Calculated properties

Formula & System & Functional & Shortest bond from adsorbate N to surface Ir [Å] \\
\hline
atomic nitrogen adsorbed on iridium (111) with NH preadsorbed at 7.8 per nm² & 1.03 nm² cell & rev-vdW-DF2 & 1.99 \\